Simulation summary

- hexagonal Zr5Al3C(0001)/cubic GaSb(111)A: r2SCAN+rVV10 interface dipole -0.67 eV
- tetragonal ScVO4(101)/cubic Li2AgSb(110): r2SCAN+rVV10 interface dipole -0.47 eV